Simulation summary

PSG with a 1:8 P:Si atomic ratio (modeled as Si32P4O74), reaction Si-O + HCl → Si-Cl + H-O of one molecule with one Si-O bond, unreacted molecule beside one Si–O bond (1.63 Å, chosen for a low saddle-point energy), Si under attack 4-fold coordinated by O, leaving O 2-fold by Si at 127° to the bond by r2SCAN+rVV10 (remark: the glass is a bond-switching model) => net charge on the attacked Si by Bader partitioning 3.27 e, net atomic charge of the leaving O from Bader analysis -1.62 e, Bader effective charge of the Cl atom originating from the molecule -0.36 e, Bader charge of the transferred hydrogen 0.35 e
non-crystalline Al2O3 with 7.2 surface OH groups per square nanometer, MoCl5 adsorbed on a full inhibitor layer of bis(dimethylamino)dimethylsilane (bound by SiMe2(NMe2)2 + H* → SiC4H12N* + C2H7N; 1.8 per nm²), less one molecule per cell,, simulation cell cross-section 1.11 nm² by optB88-vdW//r2SCAN+rVV10 (remark: not checked against measurements; one patch of a glass that a learned potential made; the slab has a lower form) => energy change on adsorption of the intact molecule (negative if bound) -1.74 eV
amorphous SiO2 with a methylated surface, used as a model of SiOCH, having 2.8 Si-CH3 and 1.4 OH per square nanometer, inhibitor layer of butyltrihydroxysilane (bound by Si(nBu)(OH)3 → SiC4H11O3* + H*, opening a bond of the surface), 1.45 nm² supercell, coverage of 0.7 molecules/nm² by r2SCAN+rVV10 (remark: one patch of a glass that a learned potential made; the slab may have a lower form) => fractional surface coverage by the molecules' van der Waals spheres 0.28, widest opening diameter 8.0 Å, mean z_top of the molecules above the surface 3.0 Å
the aqueous conversion of [HfCl(OH)(H2O)6]²⁺ (dodecahedral, singlet) to [HfCl(OH)(H2O)5]²⁺ (pentagonal bipyramidal, singlet), balanced by liquid water by ωB97M-V/SMD//B3LYP-D4 with 12 explicit outer waters and a learned potential's vibrations (remark: not checked against measurements; unsure by about 10 kJ/mol) => standard Gibbs energy change at 25 °C 2.0 kJ mol⁻¹
Si–N bond rupture upon HF attack on the silicon nitride model compound Si(NH2)(OH)2-NH2 in aqueous media, 3 additional explicit H₂O, etchant at 1 mol L⁻¹, associative reaction path by DLPNO-CCSD(T)/CBS//B3LYP-D4 plus ωB97M-V/SMD solvation (remark: this method missed its lab check; ωB97M-V's Si-N barriers are far below those from measured etch rates) => ΔG‡ at 25 °C (maximum rise in G from the reactants or any prior minimum) 27.3 kJ mol⁻¹, log10 of the pseudo-first-order Eyring rate constant per bond in s⁻¹ at 25 °C and 1 mol/L etchant 8.0
C–Sb pair (neutral atoms, isolated), lowest electronic state found, head-on collision, vs. center-of-mass energy by scalar-relativistic r2SCAN (remark: not checked against measurements) => r_min at 1 eV 1.490 Å, r_min at 3 eV 1.435 Å, r_min at 10 eV 1.311 Å, r_min at 30 eV 1.127 Å, r_min at 100 eV 0.868 Å, r_min at 300 eV 0.642 Å
2H-WS2 (space group P63/mmc) doped with 2.3×10²¹ cm⁻³ nitrogen occupying 6.25% of the sulfur sites, bulk layered material, ordered neutral dopants, lattice constants fixed at pristine r2SCAN+rVV10 values, SOC neglected by TASK on r2SCAN+rVV10 geometries (remark: not checked against measurements; its carriers are neither clearly free nor bound) => energy of the conduction valley at 0.25 of the way from K to H relative to the band edge (undoped host) 0.023 eV, change on doping in the energy of the conduction valley at 0.25 of the way from K to H relative to the band edge -0.260 eV
amorphous indium zinc oxide with an atomic In:Zn ratio of 1:1, In atom (bonded to 5 O at 2.00 to 2.42 Å), quenched structure 3, no defects by r²SCAN (remark: such values missed their lab check, which had only other elements; a learned potential made the glass) => ¹¹⁵In NQCC (C_Q) -297 MHz, electric field gradient asymmetry parameter 0.48
Cu(100) slab, initially bare, with Br surface coverage of 7.9 atoms per square nanometre, removal of one surface atom as Cu(g), 1.01 nm^2 surface supercell by rev-vdW-DF2//r2SCAN+rVV10 (remark: not checked against measurements; an upper bound) => ΔE_rem (minimum over sites found, any ligands supplied by the surface) 3.91 eV
alpha-Ca, r²SCAN geometry by r²SCAN => Sharvin conductance per unit area through the (001) plane 0.617 ×10¹⁵ S/m², Sharvin conductance per unit area through the (110) plane 0.581 ×10¹⁵ S/m², Sharvin conductance per unit area through the (111) plane 0.576 ×10¹⁵ S/m²
transition state in the aqueous oxidation of the Ge-H bond of Ge(SiH3)3-H (a cluster model of SiGe) by HO2⁻, 3 further explicit waters, etchant at 1 mol/L, one-step oxidation; at this point: Ge-O forms, H-O forms, Ge-H breaks and O-O breaks by B3LYP-D4/C-PCM => distance between the central Ge and the leaving H 1.676 Å, imaginary frequency magnitude 746 cm^-1, bond-forming Ge–O distance 2.844 Å, angle θ between the incipient bond and the bond to the leaving group (LG) 13 °
non-crystalline HfO2 with 6.7 surface OH groups per square nanometer, bis(ethylcyclopentadienyl)ruthenium adsorbed on a full inhibitor layer of butanethiol (bound by BuSH + OH* → C4H9S* + H2O; 3.3 per nm²), less one molecule per cell,, surface cell area 1.19 nm², p = 10 Pa by transition-state theory on rev-vdW-DF2//r2SCAN+rVV10 (remark: not checked against measurements; one patch of a glass that a learned potential made; with estimated vibrations) => common logarithm of the fraction of sites occupied by the intact molecule at equilibrium at 250 °C, disregarding reactions -5.6